When Bi₃Se₄ (space group #166) (r2SCAN-relaxed structure) is calculated with r2SCAN + Boltzmann transport with a constant relaxation time (remark: this method missed its lab check on Hall coefficients for a constant mean free path; without dispersion, so weakly bound layers or chains may lie too far apart; so anisotropic that a polycrystal's value can lie far from the mean), the ordinary weak-field Hall coefficient at 295 K (negative if electron-like) (field along a) is -17.7 ×10⁻¹⁰ m³/C, the ordinary weak-field Hall coefficient at 295 K (negative if electron-like) (field along c) is 11.0 ×10⁻¹⁰ m³/C and the ordinary weak-field Hall coefficient at 295 K (negative if electron-like) (averaged over directions) is -8.15 ×10⁻¹⁰ m³/C. When Y2C3 (space group I-43d) (r2SCAN structure) is calculated with r2SCAN + Boltzmann transport with a constant relaxation time (remark: this method missed its lab check on Hall coefficients for a constant mean free path), the ordinary weak-field Hall coefficient at 295 K (negative if electron-like) is 18.2 ×10⁻¹⁰ m³/C. We ran r2SCAN + Boltzmann transport with a constant mean free path on β-PdH (r2SCAN-relaxed structure) (remark: this method missed its lab check; the lattice has imaginary phonons at 295 K in one or more functionals) and found that its ordinary weak-field Hall coefficient at 295 K (negative if electron-like) is -0.252 ×10⁻¹⁰ m³/C. When Pd5Cu5B2 (space group F-43m) (r2SCAN structure) is calculated with PBEsol + Boltzmann transport with a constant relaxation time (remark: the same calculation in r2SCAN missed its lab check on Hall coefficients for a constant mean free path; may not be converged), the ordinary weak-field Hall coefficient at 295 K (negative if electron-like) is -3.68 ×10⁻¹⁰ m³/C. When AuCu3-type YTl₃ is calculated with r2SCAN + Boltzmann transport with electron-phonon scattering (remark: this method missed its lab check on Hall coefficients for a constant mean free path), the ordinary weak-field Hall coefficient at 295 K (negative if electron-like) is -2.57 ×10⁻¹⁰ m³/C and the phonon-limited Hall mobility at 295 K is 15 cm²/(V s). When Sr₄In₂N (space group #141) (r2SCAN-relaxed structure) is calculated with HSE06 + Boltzmann transport with a constant mean free path (remark: the same calculation in r2SCAN missed its lab check; so anisotropic that a polycrystal's value can lie far from the mean), the ordinary weak-field Hall coefficient at 295 K (negative if electron-like) (field along a) is 21.4 ×10⁻¹⁰ m³/C, the ordinary weak-field Hall coefficient at 295 K (negative if electron-like) (field along c) is 9.52 ×10⁻¹⁰ m³/C and the ordinary weak-field Hall coefficient at 295 K (negative if electron-like) (averaged over directions) is 17.5 ×10⁻¹⁰ m³/C. We ran r2SCAN + Boltzmann transport with a constant relaxation time on Nb2Se (space group C2/m) (r2SCAN structure, axes b < c < a) (remark: this method missed its lab check on Hall coefficients for a constant mean free path) and found that its ordinary weak-field Hall coefficient at 295 K (negative if electron-like) (averaged over directions) is -6.33 ×10⁻¹⁰ m³/C. When LiAuSn (space group #194) (r2SCAN-relaxed structure) is calculated with LAK + Boltzmann transport with a constant mean free path (remark: the same calculation in r2SCAN missed its lab check), the ordinary weak-field Hall coefficient at 295 K (negative if electron-like) (field along a) is 0.622 ×10⁻¹⁰ m³/C, the ordinary weak-field Hall coefficient at 295 K (negative if electron-like) (field along c) is 4.70 ×10⁻¹⁰ m³/C and the ordinary weak-field Hall coefficient at 295 K (negative if electron-like) (averaged over directions) is 1.98 ×10⁻¹⁰ m³/C. We ran HSE06 + Boltzmann transport with a constant mean free path on MAX-phase V₂GaC (r2SCAN-relaxed structure) (remark: the same calculation in r2SCAN missed its lab check) and found that its ordinary weak-field Hall coefficient at 295 K (negative if electron-like) (field along a) is -1.77 ×10⁻¹⁰ m³/C, its ordinary weak-field Hall coefficient at 295 K (negative if electron-like) (field along c) is 0.888 ×10⁻¹⁰ m³/C and its ordinary weak-field Hall coefficient at 295 K (negative if electron-like) (averaged over directions) is -0.886 ×10⁻¹⁰ m³/C. We ran HSE06 + Boltzmann transport with a constant mean free path on Li₁₃Sn₅ (space group #164) (r2SCAN-relaxed structure) (remark: the same calculation in r2SCAN missed its lab check; so anisotropic that a polycrystal's value can lie far from the mean) and found that its ordinary weak-field Hall coefficient at 295 K (negative if electron-like) (field along a) is 5.01 ×10⁻¹⁰ m³/C, its ordinary weak-field Hall coefficient at 295 K (negative if electron-like) (field along c) is 2.52 ×10⁻¹⁰ m³/C and its ordinary weak-field Hall coefficient at 295 K (negative if electron-like) (averaged over directions) is 4.18 ×10⁻¹⁰ m³/C. We ran r2SCAN + Boltzmann transport with a constant mean free path on B2 ScPd (r2SCAN-relaxed structure) (remark: this method missed its lab check) and found that its ordinary weak-field Hall coefficient at 295 K (negative if electron-like) is -0.466 ×10⁻¹⁰ m³/C. When HfAu (space group #129) (r2SCAN-relaxed structure) is calculated with r2SCAN with spin–orbit coupling + Boltzmann transport with a constant relaxation time (remark: the same calculation in r2SCAN missed its lab check on Hall coefficients for a constant mean free path; a component's sign depends on the scattering that is assumed), the ordinary weak-field Hall coefficient at 295 K (negative if electron-like) (field along a) is -0.495 ×10⁻¹⁰ m³/C, the ordinary weak-field Hall coefficient at 295 K (negative if electron-like) (field along c) is 2.01 ×10⁻¹⁰ m³/C and the ordinary weak-field Hall coefficient at 295 K (negative if electron-like) (averaged over directions) is 0.339 ×10⁻¹⁰ m³/C.